Simulation summary

| crystal | space group | case | method | remark | surface energy [J m⁻²] |
|---|---|---|---|---|---|
| Cu2ClBr(010) | Pmc21, orthorhombic | 6.6 Å thick film | LDA | doubtful: it includes the strain energy of another functional's geometry | 0.14 |
| K-Hg compound KHg2 | Imma, orthorhombic | (110) surface, 6.5 Å thick film | r2SCAN | - | 0.31 |